Calculated properties

ordered Ge₀.₇₅Si₀.₂₅ (space group P6₃mc), (101̄0) surface, 3.4 Å film, hydrogen-capped | HSE06@PBE | electron affinity: 2.87 eV
Sn2GeSiO8 (space group C2) | LAK | theoretical widest gap near the Fermi level: 2.770 eV | theoretical gap between filled and empty levels: 2.770 eV
PdMn (space group Pm3̄m), neutral Mn vacancy (VMn), 32-atom cell, Mn-rich | DFT (LDA) | formation energy: 0.51 eV
rhombohedral Sb₂Se₃, neutral Se vacancy (VSe) (6-fold site), 35-atom cell | DFT-HSE06 | largest spin moment on one atom: 0.000 μB
In5AlN6 (space group P3m1), neutral In vacancy (site 2 of 5), 36-atom cell | DFT-PBE | mean outward shift of the defect site's first shell of neighbours: 0.210 Å | largest shift of a host atom: 0.278 Å
ordered Ga₀.₂₅Al₀.₇₅P₀.₂₅As₀.₇₅ (space group Cm), (010) surface, 10.0 Å film | SCAN (remark: doubtful: it includes the strain energy of another functional's geometry) | surface energy: 0.87 J/m²
CoNiCu2Al6 (space group P3m1) | DFT-PBEsol | elastic constant C33: 296.0 GPa | elastic constant C44: 86.35 GPa
ZnMg₂O₃ (space group P3̄m1), neutral Zn vacancy (VZn), 24-atom cell, from the pure elements | DFT-PBEsol | formation energy: 5.47 eV
HfSiC₂ (space group P3m1), (112̄0) surface, 8.3 Å film | HSE06@PBE | ionization energy: 4.02 eV
Al₂NiRu, film, in (110) orientation,, about 10 Å thick, with Si for the outermost Al | DFT-PBE | work function: 5.02 eV
zinc-blende Sn₀.₅Ge₀.₅ | DFT-PBEsol (remark: doubtful) | density of states within about 0.2 eV of the Fermi level: 0.048 states/eV per atom
PbCd4Se5 (space group Imm2), (100) surface, 4.4 Å film | DFT-PBE | surface energy: 0.19 J/m²
GdYGe2 (space group Amm2) | PET-OMat-S (machine-learned potential) | formation energy: -0.87 eV per atom
Pb2SnSe3 (space group P-3m1), neutral Pb vacancy, 24-atom cell, from the pure elements | LAK (remark: doubtful: it includes the strain energy of another functional's geometry) | formation energy: 1.05 eV
Ga₂InSe₂S (space group Cm), freestanding sheet, 2 layers | r2SCAN+rVV10 | electron effective mass: 0.18 electron masses
scheelite-type VLuO₄ (space group I4₁/a), (001) surface, 11.0 Å film | SCAN (remark: doubtful: it includes the strain energy of another functional's geometry) | surface energy: 0.89 J/m²